DFT-PBEsol predicts that Cd₄BeMgSe₂Te₄ (#5) (under uniaxial strain of +2% in the [010] direction) (remark: doubtful) has a low-frequency dielectric constant of 10.9.